We ran TPSS on a neutral Ga vacancy in RuGa2Al6 in P31m (27-atom cell, from the pure elements) (remark: doubtful: it includes the strain energy of another functional's geometry) and found that its formation energy E_f is 1.41 eV.